compound; functional; remark; result
Cu3Al(001) [Pmmn]/K2PdCl4(111) [P4/mmm]; r2SCAN+rVV10; this method failed a lab check: work of separation; W_sep 0.95 J/m2
AlP(110) [F-43m]/AgGaS2(110) [I-42d], fit 2; r2SCAN+rVV10; -; "W_sep 0.96 J/m2; shortest cross-interface distance d_min 2.19 Å; potential energy step across the interfacial dipole layer -0.14 eV"
CuInSe2(110) [I-42d]/CuInS2(110) [I-42d]; r2SCAN+rVV10; -; "W_sep 1.22 J/m2; shortest cross-interface distance d_min 2.23 Å; potential energy step across the interfacial dipole layer 0.01 eV"
KYS2(0001) [R-3m]/InSe(0001) [P-6m2]; r2SCAN+rVV10; -; "W_sep 0.24 J/m2; shortest film–substrate distance 3.51 Å; dipole potential step across the interface -2.12 eV"